Calculated properties

| crystal | space group | system | theory | result |
|---|---|---|---|---|
| rhombohedral ordered Ge0.7Si0.3 | R3m | - | DFT-PBE | directionally averaged hole effective mass (harmonic mean) 0.067 m_0 |
| trigonal ScBN2 | P3m1 | - | DFT-PBE | directionally averaged hole effective mass (harmonic mean) 1.118 m_0 |
| monoclinic HfTi2SiO8 | C2/m | +2% isotropic strain within the (001) plane | DFT-PBE | directionally averaged hole effective mass (harmonic mean) 2.389 m_0; strain energy per atom 9.017 meV atom⁻¹; average in-plane normal stress (+ tensile, − compressive) 7.053 GPa |
| MgCdZn2O4 | Pm | - | DFT-PBE | directionally averaged hole effective mass (harmonic mean) 0.529 m_0 |